crystal, symmetry, functional, remark, result, expt.
PbCaTi₂O₆, No. 123, r2SCAN meta-GGA, -, calculated density 6.145 g/cc; nearest-neighbor distance averaged over all atoms 2.109 Å; length of lattice vector a 5.517 Å; length of lattice vector c 3.897 Å; average of the 12 shortest interatomic distances from the Pb site 2.777 Å, -
GdMn₂, No. 216, DFT (PBEsol), not the ground state, calculated density 9.704 g/cc; nearest-neighbor distance averaged over all atoms 2.666 Å; length of lattice vector a 7.151 Å; average of the 6 shortest interatomic distances from the Mn site 2.528 Å, -
Zr₄ZnAlC₂, No. 187, DFT (PBE), -, calculated density 5.762 g/cc; nearest-neighbor distance averaged over all atoms 2.484 Å; length of lattice vector a 3.317 Å; length of lattice vector c 14.56 Å; average of the 12 shortest interatomic distances from the Zn site 3.177 Å, -
W6AlSiC4, P-6m2, DFT (PBEsol), -, calculated density 13.78 g/cc; nearest-neighbor distance averaged over all atoms 2.219 Å; length of lattice vector a 3.065 Å; length of lattice vector c 17.86 Å; W-site bond distance averaged over the first neighbor shell 2.146 Å, -
AlBNSb, No. 160, r2SCAN meta-GGA, -, calculated density 4.823 g/cc; nearest-neighbor distance averaged over all atoms 1.991 Å; length of lattice vector a 3.136 Å; length of lattice vector c 42.09 Å; Sb-site bond distance averaged over the first neighbor shell 2.181 Å, -
MgMnGe₂N₄, No. 8, DFT (PBE), not the ground state, calculated density 4.289 g/cc; nearest-neighbor distance averaged over all atoms 1.896 Å; length of lattice vector a 9.114 Å; lattice constant b 5.502 Å; length of lattice vector c 5.249 Å; β (conventional cell) 124.4 deg, -
LaNiCoGe₂, No. 119, DFT (PBEsol), -, calculated density 7.943 g/cc; nearest-neighbor distance averaged over all atoms 2.523 Å; length of lattice vector a 4.100 Å; length of lattice vector c 9.996 Å; average of the 4 shortest interatomic distances from the Ni site 2.356 Å, -
Na₄Cr₄PAs₃, No. 25, DFT (PBEsol), -, calculated density 4.173 g/cc; nearest-neighbor distance averaged over all atoms 2.596 Å; length of lattice vector a 4.039 Å; lattice constant b 8.085 Å; length of lattice vector c 6.771 Å; average of the 8 shortest interatomic distances from the Cr site 2.630 Å, -
ordered HgS₀.₂₅Se₀.₇₅, No. 8, DFT (PBE), -, calculated density 7.441 g/cc; nearest-neighbor distance averaged over all atoms 2.661 Å; length of lattice vector a 16.23 Å; lattice constant b 4.388 Å; length of lattice vector c 7.594 Å; β (conventional cell) 117.9 deg, -
Cr₂WTa₃C₆, No. 143, DFT (PBE), -, calculated density 11.26 g/cc; nearest-neighbor distance averaged over all atoms 2.038 Å; length of lattice vector a 5.179 Å; length of lattice vector c 5.729 Å; average of the 6 shortest interatomic distances from the W site 2.138 Å, -
SnGe2SiO8, Pmmn, r2SCAN meta-GGA, -, calculated density 6.035 g/cc; nearest-neighbor distance averaged over all atoms 1.846 Å; length of lattice vector a 6.234 Å; lattice constant b 6.354 Å; length of lattice vector c 5.836 Å, -
MnCrF₄, No. 65, DFT (PBEsol), -, calculated density 4.050 g/cc; nearest-neighbor distance averaged over all atoms 2.024 Å; length of lattice vector a 6.644 Å; lattice constant b 6.721 Å; length of lattice vector c 3.359 Å; average of the 6 shortest interatomic distances from the Cr site 2.071 Å, -
AlB2-type tungsten diboride, -, DFT (PBEsol), -, calculated density 13.10 g/cc; nearest-neighbor distance averaged over all atoms 1.960 Å; length of lattice vector a 3.011 Å; length of lattice vector c 3.317 Å; average of the 12 shortest interatomic distances from the W site 2.403 Å, "a = 3.02, c = 3.05 Å (AlB2 type); WB2 (hexagonal): density 12.75 g/cm³"
Ga2NP, R3m, DFT (PBE), -, calculated density 4.737 g/cc; nearest-neighbor distance averaged over all atoms 2.089 Å; length of lattice vector a 3.561 Å; length of lattice vector c 17.66 Å; Ga-site bond distance averaged over the first neighbor shell 2.093 Å, -
CoPtSi2, P4mm, DFT (PBEsol), -, calculated density 10.14 g/cc; nearest-neighbor distance averaged over all atoms 2.338 Å; length of lattice vector a 3.198 Å; length of lattice vector c 4.965 Å; average of the 6 shortest interatomic distances from the Pt site 2.468 Å, -
Na₂CaZrO₄, No. 2, DFT (PBEsol), -, calculated density 3.884 g/cc; nearest-neighbor distance averaged over all atoms 2.192 Å; length of lattice vector a 6.648 Å; lattice constant b 7.423 Å; length of lattice vector c 7.438 Å, -